r2SCAN gives Te$_\text{As}$ (site 2 of 2) in In$_6$PAs$_2$Sb$_3$ (space group P3m1) (1 in 6) (remark: doubtful) an energy of substitution of 0.19 eV. r2SCAN predicts that YSc$_4$Al$_2$N$_7$ (space group C2/m) has a length of lattice vector a of 10.43 Å, a b of 3.138 Å and a c-axis length of 9.572 Å. HSE06 gives neutral V$_\text{Se}$ (site 1 of 3) in a sheet of Hf$_3$TiS$_5$Se$_3$ (36-atom cell) (remark: doubtful) an IP of 5.69 eV. HSE03+SOC predicts that the (110) surface of Sc3Ir2Cu (space group P4/mmm) (6.7 Å film) has a work function Φ of 3.94 eV. r2SCAN predicts that the (010) Cd$_3$Hg$_2$STe$_4$ surface (space group P1) (6.7 Å film) has an electron affinity of 3.88 eV. AM05 gives Cl substituting for C (next to 3 Al and 3 Zr) in Al4Zr2C5 (space group R-3m) (1 in 20) an electronic DOS in a window of about ±0.4 eV centered on the Fermi energy of 0.145 states/eV per atom. PBEsol gives Fe$_\text{Al}$ (site 1 of 2) in RhNiAl$_2$ (space group P4/mmm) (1 in 12) an energy of substitution of 1.73 eV. r2SCAN predicts that Sb$_\text{Ge}$ in Cu$_7$Ge (space group Fm$\bar{3}$m) (1 in 4) (remark: doubtful) has an energy of substitution of 0.57 eV. HSE06 predicts that the (111) Ra$_2$Sn surface (space group Fm$\bar{3}$m) (9.8 Å film) has a theoretical E$_g$ (direct) of 0.791 eV. r2SCAN predicts that In$_3$Ga$_2$AlP$_4$Sb$_2$ (space group Cm) has a mean atomic volume of 25.9 A^3/atom. r2SCAN gives the (10$\bar{1}$0) Hf$_6$PtSe$_2$ surface (space group P$\bar{6}$2m) (19.2 Å film) an electronic DOS in a window of about ±0.2 eV centered on the Fermi energy of 0.640 states/eV per atom. r²SCAN-L predicts that TiNbSe$_4$ (space group C2/m) (remark: doubtful: it includes the strain energy of another functional's geometry) has a formation energy per atom of -0.83 eV atom⁻¹. r²SCAN+rVV10 predicts that Cr$_\text{V}$ in BaVS$_2$O$_8$ (space group R$\bar{3}$) (1 in 4) has a total magnetic moment per cell of 13 Bohr magnetons and a largest on-site spin moment of 3.390 Bohr magnetons. r2SCAN predicts that a (010) thin film of CrPt$_5$ (about 12 Å thick, with Au for the outermost Pt) has a total magnetic moment per atom of 0.57 μB per atom. SevenNet-l3i5 (machine-learned potential) gives Rb2Cu2ZrS4 (space group C2/m) a mean atomic volume of 22.3 A^3/atom. rev-vdW-DF2 gives SiSbTe2S (space group P1) a formation energy per atom of -0.22 eV atom⁻¹. HSE06 predicts that the (10$\bar{1}$0) AuCoS$_2$ surface (space group R$\bar{3}$m) (5.7 Å film) has a theoretical E$_{gap}$ of 0.00 eV. DD-r²SCANH predicts that IrSF (space group R3m) has a theoretical largest spacing between adjacent energy levels near the Fermi level of 2.363 eV and a theoretical energy gap between occupied and unoccupied states of 2.363 eV. r2SCAN gives neutral V$_\text{Se}$ (site 2 of 4) in Pb$_7$SnSe$_8$ (space group P$\bar{1}$) (32-atom cell) an average outward relaxation of the first-neighbor shell around the defect of -0.097 Å and a maximum displacement of a host atom from its unrelaxed position of 0.315 Å. PBEsol predicts that Ca$_\text{Sn}$ in stannite copper zinc tin selenide (1 in 4) has an energy of substitution of -1.49 eV. HSE06 gives NiBiO$_4$ (space group I4$_1$md) (remark: doubtful: it includes the strain energy of another functional's geometry) a formation energy per atom of -0.77 eV atom⁻¹. CAM-B3LYP predicts that GaAl4N2P3 (space group I-4m2) has a theoretical largest spacing between adjacent energy levels near the Fermi level of 3.420 eV and a theoretical energy gap between occupied and unoccupied states of 3.420 eV. When undoped ZnS (2H, P63mc) is measured, the band gap is 3.91 eV (2 K, gap at Gamma). HSE06 gives Pd$_\text{Zn}$ in 2H-zinc monosulfide (1 in 18) a theoretical largest spacing between adjacent energy levels near the Fermi level of 1.556 eV, a theoretical energy gap between occupied and unoccupied states of 1.195 eV, a total magnetic moment per cell of 2 Bohr magnetons and a largest on-site spin moment of 1.016 Bohr magnetons. HSE06 gives the (110) D03 Ta$_3$W surface (space group Fm$\bar{3}$m) (4.6 Å film) a work function Φ of 4.63 eV. r2SCAN gives Zr substituting for La in MgLaPd2Ga (space group I-4m2) (1 in 5) a length of lattice vector a of 4.002 Å, a c-axis length of 12.36 Å, an average bond length at the dopant site (8 nearest neighbors) of 2.870 Å and a volumetric strain based on volume per atom of -3.186 %. r²SCAN+rVV10 predicts that a 2D sheet of MgSnGe$_2$O$_6$ (space group R3) (3 layers) (remark: doubtful) has a cleavage energy E$_{cl}$ of 0.15 J m-2. HSE06 predicts that ZrTi3Ta6Si8 (space group P1) has a formation energy per atom of -0.79 eV atom⁻¹. LDA predicts that Sb$_\text{Sn}$ (site 1 of 8) in AuCuSn$_2$ (space group P3m1) (1 in 24) has an electronic DOS in a window of about ±0.4 eV centered on the Fermi energy of 0.357 states/eV per atom. LDA predicts that Ni$_6$SnTeSe (space group I4mm) has a theoretical E$_{gap}$ of 0.00 eV. r2SCAN gives Ni$_\text{Ta}$ in Ba$_3$SrTa$_2$O$_9$ (space group P$\bar{3}$m1) (1 in 4) a length of lattice vector a of 5.904 Å, a c-axis length of 7.474 Å, an average bond length at the dopant site (6 nearest neighbors) of 1.911 Å and a volumetric strain based on volume per atom of -3.186 %. r2SCAN gives In$_3$PSb$_2$ (space group P$\bar{3}$m1) a length of lattice vector a of 4.070 Å and a c-axis length of 10.73 Å. LDA gives neutral Nb$_\text{Al}$ in aluminum orthoniobate (AlNbO$_4$) (space group P2/c) (48-atom cell) a total magnetic moment per cell of 1.997 Bohr magnetons and a largest on-site spin moment of 0.785 Bohr magnetons.